Calculated properties

| crystal | symmetry | case | theory | remark | result |
|---|---|---|---|---|---|
| F4 H1 K5 | R-3m, no. 166 | - | PET-MAD-S 1.6 (machine-learned potential) | - | Voigt–Reuss–Hill shear modulus 18.77 GPa; Young's modulus E in the Hill approximation 46.36 GPa; C11 53.26 GPa; C12 14.71 GPa; C13 19.53 GPa; C33 48.12 GPa |
| Ga6 In1 P7 | R3m, no. 160 | - | DFT-PBEsol | doubtful | electron effective mass m* 0.19 m₀ |
| Co1 Fe1 Pd1 Pt1 | Pmmm, no. 47 | - | DFT-r2SCAN | - | total magnetic moment per atom 1.47 μ_B/atom |
| GdSiO | C2/m | - | DFT-r2SCAN | - | hole effective mass mh* harmonically averaged over directions 0.855 m₀; Voigt–Reuss–Hill shear modulus 67.15 GPa; Young's modulus E in the Hill approximation 167.1 GPa; maximum atom-resolved spin moment 6.839 Bohr magnetons; ν (Hill average) 0.244; longitudinal wave speed cL in a polycrystal 5.633 km/s |
| F1 Se1 Sm1 | P4/nmm, no. 129 | - | DFT-PBEsol | - | E_f -2.71 eV per atom |
| Al1 O4 W1 | Cm, no. 8 | - | SCAN | doubtful: it includes the strain energy of another functional's geometry | E − E(C2/m ordering) 146.7 meV atom⁻¹ |
| Cu2 Hg1 Pb1 S2 Se2 | Fmm2, no. 42 | - | DFT-PBEsol | - | volume per atom 23.3 Å^3/atom |
| Pb4 S1 Se2 Te1 | P2/m, no. 10 | at 1.5 gigapascals | DFT-r2SCAN | - | unit-cell parameter a 7.547 Å; b-axis lattice constant 4.362 Å; c 7.553 Å; calculated density 8.122 g/cm³; mean NN distance 3.050 Å; mean distance d_avg of the 6 nearest atoms from the Pb site 3.084 Å |
| Ca1 Rh1 S6 Sr2 | P21/c, no. 14 | - | DFT-PBEsol | - | E_f -1.31 eV per atom |
| In6 S3 Se2 Te1 | P3m1, no. 156 | - | HSE06+D3 | - | calculated VBM–CBM gap 0.80 eV |
| La4PdPt3Si4 | Cc | - | DFT-PBEsol | - | mean density of states in a window of roughly ±0.4 eV centred on EF 0.667 states/eV per atom; E − E(C2 ordering) 0.044 meV atom⁻¹ |
| Cd5 Hg2 Se7 | R3m, no. 160 | - | SevenNet-l3i5 (machine-learned potential) | without LO-TO splitting | highest optical phonon frequency at Γ 180 cm^-1 |